Computed values

We ran LDA on ScZnInO4 (space group R3m) (+3% biaxial strain in the (0001) plane) and found that its computed band gap is 1.62 eV.
When WCr3N4 (space group P-6m2, hexagonal) is calculated with LDA (VWN) (remark: doubtful), the computed band gap is 0.00 eV.